Relaxed structures from a DFT study of CF2 adsorbed on Co(0001), with a full layer of H in fcc hollows

They can include metastable forms and reference structures, such as a clean host or a free molecule. Learned potentials proposed many of the starting structures, and made any amorphous part.

A slab (CCo64F2H16, net moment 97.1 μB), relaxed in rev-vdW-DF2 with the first 32 atoms held:
83
Lattice="9.8918 0 0 -4.9459 8.5665 0 0 0 24.0936" pbc="T T F"
Co 0 1.428 5.02
Co 2.473 1.428 5.02
Co 4.946 1.428 5.02
Co 7.419 1.428 5.02
Co -1.237 3.569 5.02
Co 1.237 3.569 5.02
Co 3.709 3.569 5.02
Co 6.182 3.569 5.02
Co -2.473 5.711 5.02
Co 0 5.711 5.02
Co 2.473 5.711 5.02
Co 4.946 5.711 5.02
Co -3.709 7.853 5.02
Co -1.237 7.853 5.02
Co 1.237 7.853 5.02
Co 3.709 7.853 5.02
Co 1.237 0.714 7.028
Co 3.709 0.714 7.028
Co 6.182 0.714 7.028
Co 8.656 0.714 7.028
Co 0 2.855 7.028
Co 2.473 2.855 7.028
Co 4.946 2.855 7.028
Co 7.419 2.855 7.028
Co -1.237 4.997 7.028
Co 1.237 4.997 7.028
Co 3.709 4.997 7.028
Co 6.182 4.997 7.028
Co -2.473 7.139 7.028
Co 0 7.139 7.028
Co 2.473 7.139 7.028
Co 4.946 7.139 7.028
Co -0.023 1.414 9.03
Co 2.481 1.405 9.034
Co 7.412 1.429 9.045
Co -1.228 3.57 9.046
Co 1.22 3.589 9.032
Co 3.72 3.577 9.043
Co 6.185 3.574 9.035
Co -0.001 5.715 9.05
Co 4.952 5.712 9.035
Co 3.707 7.847 9.046
Co -3.705 7.86 9.046
Co 1.236 7.853 9.047
Co 4.942 1.427 9.053
Co -2.468 5.714 9.064
Co 2.47 5.709 9.052
Co -1.235 7.852 9.05
H 1.182 2.111 10.124
Co 3.718 0.709 11.035
Co 6.177 0.713 11.035
Co 8.614 0.69 11
Co 2.529 2.89 10.995
Co 4.971 2.864 11.027
Co 7.409 2.867 11
Co -1.22 4.992 11.036
Co 1.235 5.009 11.035
Co 3.729 5.015 11.023
Co 6.187 5 11.024
Co 0 7.14 11.033
Co 2.468 7.136 11.031
Co 4.953 7.125 11.003
Co -2.471 7.155 11.038
Co 1.23 0.752 11.246
Co 0.03 2.831 11.245
H 3.767 2.142 11.924
H 8.589 2.188 11.93
H -2.473 4.285 11.941
H 2.498 4.341 11.924
H -3.712 6.427 11.943
H 3.716 6.436 11.948
H 4.948 8.489 11.93
H 2.458 0.025 12.036
H 6.19 2.146 11.951
H 0.009 4.262 12.034
H 4.943 4.285 11.953
H -1.237 6.427 11.951
H 1.23 6.432 11.962
H -0.001 8.566 11.962
H 2.446 8.555 11.965
C 0.814 1.899 12.75
F 1.816 2.483 13.481
F -0.015 1.418 13.718

A slab (CCo64F2H16, net moment 99.2 μB), relaxed in vdW-DF2 with the first 32 atoms held:
83
Lattice="10.2031 0 0 -5.1016 8.8362 0 0 0 24.852" pbc="T T F"
Co 0 1.472 5.178
Co 2.55 1.472 5.178
Co 5.102 1.472 5.178
Co 7.652 1.472 5.178
Co -1.276 3.681 5.178
Co 1.276 3.681 5.178
Co 3.826 3.681 5.178
Co 6.377 3.681 5.178
Co -2.55 5.891 5.178
Co 0 5.891 5.178
Co 2.55 5.891 5.178
Co 5.102 5.891 5.178
Co -3.826 8.1 5.178
Co -1.276 8.1 5.178
Co 1.276 8.1 5.178
Co 3.826 8.1 5.178
Co 1.276 0.736 7.25
Co 3.826 0.736 7.25
Co 6.377 0.736 7.25
Co 8.928 0.736 7.25
Co 0 2.945 7.25
Co 2.55 2.945 7.25
Co 5.102 2.945 7.25
Co 7.652 2.945 7.25
Co -1.276 5.155 7.25
Co 1.276 5.155 7.25
Co 3.826 5.155 7.25
Co 6.377 5.155 7.25
Co -2.55 7.363 7.25
Co 0 7.363 7.25
Co 2.55 7.363 7.25
Co 5.102 7.363 7.25
Co 2.556 1.448 9.316
Co -0.021 1.461 9.313
Co 5.096 1.474 9.339
Co 7.643 1.476 9.329
Co -1.265 3.684 9.331
Co 1.254 3.703 9.314
Co 3.843 3.694 9.319
Co 6.379 3.688 9.32
Co -0.002 5.898 9.338
Co 2.546 5.889 9.337
Co 5.107 5.894 9.321
Co -3.821 8.11 9.331
Co -1.274 8.1 9.338
Co 1.274 8.102 9.333
Co 3.823 8.094 9.33
Co -2.546 5.896 9.35
H 1.18 2.157 10.521
Co 8.879 0.711 11.339
Co 2.611 2.985 11.311
Co 7.64 2.961 11.349
Co 3.829 0.731 11.388
Co 6.368 0.737 11.387
Co 5.132 2.958 11.379
Co -1.253 5.146 11.389
Co 1.269 5.165 11.39
Co 3.85 5.179 11.374
Co 6.378 5.158 11.373
Co 5.109 7.349 11.352
Co -2.552 7.39 11.391
Co 0 7.367 11.384
Co 2.543 7.36 11.383
Co 0.042 2.921 11.647
Co 1.273 0.788 11.65
H 3.873 2.222 12.227
H 8.86 2.248 12.244
H 2.578 4.464 12.228
H 5.094 8.765 12.245
H 5.102 0.001 12.282
H 6.378 2.209 12.275
H -2.552 4.429 12.257
H 5.098 4.422 12.277
H -3.826 6.628 12.261
H -1.278 6.632 12.264
H 1.269 6.638 12.283
H 3.824 6.64 12.271
H 2.515 8.822 12.284
H 2.536 0.019 12.384
H 0.002 4.406 12.38
C 0.842 1.961 13.182
F 1.861 2.553 13.919
F -0.003 1.475 14.158

A slab (CCo64F2H16, net moment 98.2 μB), relaxed in rev-vdW-DF2 with the first 32 atoms held:
83
Lattice="9.8918 0 0 -4.9459 8.5665 0 0 0 24.0936" pbc="T T F"
Co 0 1.428 5.02
Co 2.473 1.428 5.02
Co 4.946 1.428 5.02
Co 7.419 1.428 5.02
Co -1.237 3.569 5.02
Co 1.237 3.569 5.02
Co 3.709 3.569 5.02
Co 6.182 3.569 5.02
Co -2.473 5.711 5.02
Co 0 5.711 5.02
Co 2.473 5.711 5.02
Co 4.946 5.711 5.02
Co -3.709 7.853 5.02
Co -1.237 7.853 5.02
Co 1.237 7.853 5.02
Co 3.709 7.853 5.02
Co 1.237 0.714 7.028
Co 3.709 0.714 7.028
Co 6.182 0.714 7.028
Co 8.656 0.714 7.028
Co 0 2.855 7.028
Co 2.473 2.855 7.028
Co 4.946 2.855 7.028
Co 7.419 2.855 7.028
Co -1.237 4.997 7.028
Co 1.237 4.997 7.028
Co 3.709 4.997 7.028
Co 6.182 4.997 7.028
Co -2.473 7.139 7.028
Co 0 7.139 7.028
Co 2.473 7.139 7.028
Co 4.946 7.139 7.028
Co 2.475 1.428 9.039
Co 4.945 1.429 9.047
Co 7.415 1.429 9.04
Co 6.181 3.572 9.047
Co -0.003 5.714 9.041
Co 2.473 5.71 9.046
Co 4.948 5.711 9.038
Co -3.711 7.85 9.049
Co -1.238 7.853 9.047
Co 1.236 7.853 9.045
Co 3.711 7.852 9.046
Co -0.002 1.451 9.06
Co -1.219 3.56 9.06
Co 1.216 3.559 9.063
Co 3.709 3.571 9.052
Co -2.474 5.711 9.051
Co 1.242 0.717 10.98
Co 3.701 0.718 11.029
Co 6.182 0.713 11.027
Co 8.651 0.705 11.003
Co 2.465 2.847 10.993
Co 4.953 2.853 11.037
Co 7.412 2.857 11.005
Co -1.236 4.999 11.011
Co 1.24 5.004 11.005
Co 3.719 5.002 11.021
Co 6.181 4.997 11.032
Co -2.467 7.136 11.042
Co 0 7.138 11.027
Co 2.473 7.137 11.027
Co 4.948 7.132 11.026
Co 0.068 2.813 11.306
H 4.935 0.005 11.945
H 7.418 0.001 11.946
H 3.716 2.125 11.942
H 8.608 2.12 11.937
H -2.468 4.279 11.938
H 0.011 4.323 11.948
H 2.479 4.321 11.898
H 1.234 6.427 11.946
H 4.933 8.561 11.91
H 2.475 0.025 11.953
H 6.182 2.137 11.952
H 4.935 4.281 11.957
H -1.231 6.428 11.954
H 3.707 6.425 11.952
H 6.178 6.428 11.958
C 0.467 2.511 13.246
H 0.408 1.45 13.537
F 1.705 2.966 13.669
F -0.458 3.193 14.007

A slab (CCo64F2H16, net moment 100.1 μB), relaxed in vdW-DF2 with the first 32 atoms held:
83
Lattice="10.2031 0 0 -5.1016 8.8362 0 0 0 24.852" pbc="T T F"
Co 0 1.472 5.178
Co 2.55 1.472 5.178
Co 5.102 1.472 5.178
Co 7.652 1.472 5.178
Co -1.276 3.681 5.178
Co 1.276 3.681 5.178
Co 3.826 3.681 5.178
Co 6.377 3.681 5.178
Co -2.55 5.891 5.178
Co 0 5.891 5.178
Co 2.55 5.891 5.178
Co 5.102 5.891 5.178
Co -3.826 8.1 5.178
Co -1.276 8.1 5.178
Co 1.276 8.1 5.178
Co 3.826 8.1 5.178
Co 1.276 0.736 7.25
Co 3.826 0.736 7.25
Co 6.377 0.736 7.25
Co 8.928 0.736 7.25
Co 0 2.945 7.25
Co 2.55 2.945 7.25
Co 5.102 2.945 7.25
Co 7.652 2.945 7.25
Co -1.276 5.155 7.25
Co 1.276 5.155 7.25
Co 3.826 5.155 7.25
Co 6.377 5.155 7.25
Co -2.55 7.363 7.25
Co 0 7.363 7.25
Co 2.55 7.363 7.25
Co 5.102 7.363 7.25
Co -0.004 1.502 9.346
Co 2.555 1.472 9.321
Co 5.1 1.474 9.333
Co 7.648 1.473 9.327
Co -1.256 3.671 9.346
Co 1.248 3.669 9.348
Co 3.826 3.686 9.333
Co 6.374 3.685 9.334
Co -2.554 5.892 9.336
Co -0.003 5.895 9.327
Co 2.55 5.89 9.332
Co 5.102 5.891 9.326
Co -3.829 8.095 9.332
Co -1.278 8.101 9.333
Co 1.274 8.1 9.33
Co 3.826 8.1 9.332
Co 1.281 0.751 11.315
Co 2.532 2.93 11.329
Co 3.817 0.74 11.38
Co 6.375 0.736 11.378
Co 8.928 0.73 11.355
Co 5.109 2.943 11.388
Co 7.641 2.948 11.353
Co -1.279 5.159 11.357
Co 1.277 5.157 11.356
Co 3.838 5.163 11.373
Co 6.372 5.156 11.385
Co -2.545 7.362 11.393
Co -0.001 7.364 11.38
Co 2.549 7.363 11.379
Co 5.101 7.354 11.379
Co 0.084 2.889 11.749
H 0.002 0.006 12.227
H 2.555 4.435 12.206
H 2.543 0.026 12.266
H 5.09 0.006 12.267
H 7.648 0.001 12.264
H 3.822 2.201 12.252
H 6.369 2.2 12.274
H 8.871 2.188 12.268
H 5.091 4.417 12.28
H 7.65 4.418 12.256
H 0.004 4.466 12.269
H -1.27 6.638 12.276
H 1.271 6.632 12.265
H 3.817 6.632 12.277
H 6.372 6.632 12.281
C 0.454 2.608 13.72
H 0.356 1.572 14.05
F 1.732 3.037 14.133
F -0.459 3.362 14.471
